Calculated properties

Compound & Symmetry & Case & Method & Lattice strain perpendicular to the (0001) planes [%] \\
\hline
CoGeMn & P6₃/mmc & (0001) in-plane biaxial strain of -2% & DFT-PBEsol & 1.073 \\
gamma-InSe & R3m & +1% biaxial strain in the (0001) plane & PBE+D3(BJ) & -0.836 \\
CdGeN₂ & R3m & (0001) in-plane biaxial strain of +2% & DFT-PBE & -1.142 \\
ScAlGa2N4 & R3m & +1.6% biaxial strain in the (0001) plane & DFT-PBE & -0.518 \\
hexagonal MoP & - & (0001) in-plane biaxial strain of +1.2% & DFT-PBEsol & -0.733 \\
ordered Cd₀.₅Zn₀.₅TiO₃ & R3 & (0001) in-plane biaxial strain of +1% & DFT-PBEsol & -0.938 \\
ordered ZrS₀.₂₅Se₁.₅Te₀.₂₅ & P3m1 & (0001) in-plane biaxial strain of -1% & PBE+D3(BJ) & 0.403 \\
ordered MoS₀.₂₅Se₁.₇₅ & P3m1 & (0001) in-plane biaxial strain of +2% & r2SCAN+D3(BJ) & -0.796 \\
Pb2Cd2SnTe5 & R3m & +1.5% biaxial strain in the (0001) plane & DFT-r2SCAN & -1.465 \\
GaGe₂InTe₅ & P3m1 & (0001) in-plane biaxial strain of +2% & rev-vdW-DF2 & -2.509 \\
BaNi₁₀Zr & P6/mmm & (0001) in-plane biaxial strain of -1% & DFT-PBE & 0.722 \\
μ-Fe₇Nb₆ & - & (0001) in-plane biaxial strain of -1% & DFT-PBE & 0.800 \\
Al₂Li₃ & R3̄m & (0001) in-plane biaxial strain of +2% & DFT-PBEsol & -0.112 \\
AsB₂Sb & P3m1 & (0001) in-plane biaxial strain of -0.8% & DFT-PBE & 0.132 \\
Bi₂ITe & R3̄m & (0001) in-plane biaxial strain of +0.75% & PBE+D3(BJ) & -0.926 \\
Hf₂S₆Zr & R3̄ & (0001) in-plane biaxial strain of +2% & PBE+D3(BJ) & -0.824 \\
LiSnSr & P6₃/mmc & (0001) in-plane biaxial strain of +0.5% & DFT-PBEsol & -0.275 \\
O₂Sn & P6₃mc & (0001) in-plane biaxial strain of +1.5% & PBE+D3(BJ) & -2.231 \\
ZrHf2C2Si & P3m1 & -3.6% biaxial strain in the (0001) plane & DFT-PBEsol & 2.771 \\
NiO & R3̄m & (0001) in-plane biaxial strain of +1% & DFT-PBEsol & -1.298 \\
ZrSn3S8 & R-3m & +3% biaxial strain in the (0001) plane & DFT-PBEsol & -1.427 \\
hexagonal CW & P6̄m2 & (0001) in-plane biaxial strain of -2% & DFT-PBE & 0.751 \\
alpha-GaO₄P & - & (0001) in-plane biaxial strain of +0.75% & DFT-PBE & -0.377 \\
delafossite CoO₂Pd & R3̄m & (0001) in-plane biaxial strain of +1% & DFT (LDA) & -0.565 \\